We ran DFT (PBEsol) on SrCaMg4Si2Sn2 [Amm2] and found that its bulk modulus B is 48 GPa.